Calculated properties

## 3C-silicon carbide (space group F-43m, cubic), fluorine interstitial, q = -1
PBEsol (partly with r²SCAN force constants) + T-matrix results
remark: not checked against measurements; the defect's scattering is probably a little low; a charged defect's resonance can depend on the cell's size
lowest resonant phonon-scattering frequency, sharp or broad, from the scattering phase shifts: 12 THz

## gallium zinc oxide (amorphous, 1 Ga per 1 Zn), Zn atom (bonded to 5 O at 1.97 to 2.22 Å), sample 4, generated by quenching, no defect introduced
r2SCAN results
remark: such values missed their lab check; a learned potential made the glass
⁶⁷Zn quadrupolar coupling constant C_Q: -14.0 MHz
quadrupole asymmetry parameter η: 0.75

## reaction AlCl3* → AlCl2* + Cl* on Al/Sc-terminated Al3Sc(111) precovered with 2.5 (MeCp) per nm², cell cross-section 2.03 nm^2
harmonic transition-state theory on RPBE//rev-vdW-DF2 results
remark: the surface itself rearranges; the layer rearranges into a higher form than its reference, and a lower one may exist; an adsorbed state may be short-lived; it may split as it lands; the saddle has no imaginary mode on a rigid slab; may include a further rebuilding of the surface; may be too fast, as any rise to the separated fragments isn't counted; the reactant is unbound in this method, so this means little
log10 k_fwd (s⁻¹) at 200 °C: 11.1
log10 k_fwd (s⁻¹) at 300 °C: 11.3
log10 k_fwd (s⁻¹) at 400 °C: 11.4

## HZO (HfZrO4) (space group Pc, monoclinic), lanthanum-vacancy pair (La_Zr–V_O), O site, 1 Hf + 2 Zr neighbours at a mean 2.11 Å, net moment 1 μB at charge -2 and 0 μB at charge -3
DD-r²SCAN results
remark: one charge is never the lowest (negative U); such barriers missed their lab check, and real ones can be far lower
classical thermal barrier for electron capture from the 1D configuration-coordinate model, starting charge state -2: 0.00 eV
activation barrier for capture of an electron at charge -2, Marcus model: 0.00 eV

## the reaction HI* → H* + I* on Ir(111) precovered with 2.9 CH2CHCH2 per nm², 1.03 nm² cell
harmonic transition-state theory on optB88-vdW//rev-vdW-DF2 results
remark: the same calculation in rev-vdW-DF2 missed its lab check on clean surfaces' barriers; any barrier to entering the layer is left out; no saddle, as the path falls straight to the products
common logarithm of the reaction probability per surface collision from the gas phase at 300 °C, layer blocking not included: 0.0

## the product complex of the gas-phase abstraction IrCl3 + SiCl3 → IrCl2 + SiCl4, quartet
ωB97M-V//ωB97X-D3(BJ) results
remark: not checked against measurements; strong spin-orbit coupling is left out
ΔH(298 K) relative to separated reactants: -250.4 kJ/mol

## acetylacetonate deligation of adsorbed Al(acac)(CH3) to Al(CH3)* + acac* on the Pt(111) surface, acac: acetylacetonate
harmonic transition-state theory on r²SCAN+rVV10//rev-vdW-DF2 results
remark: the same calculation in rev-vdW-DF2 missed its lab check on barriers; DFT didn't follow the whole path
log10 k_fwd (s⁻¹) at 200 °C: -2.0
log10 k_fwd (s⁻¹) at 300 °C: 0.7
log10 k_fwd (s⁻¹) at 400 °C: 2.7
log10 kb (s⁻¹ per site, unit coverages) at 300 °C: 10.9

## hexagonal La2O3 (space group P-3m1), Co on La's site, net spin 5 μB at charge +1 and 4 μB at charge 0
r²SCAN + one-dimensional multiphonon theory with HSE06 coupling results
remark: the host also self-traps holes; such values missed their lab check badly, and real capture can be far faster
direct multiphonon-emission cross section for valence-band hole capture at 300 K, q = 0: 5.7e-15 cm²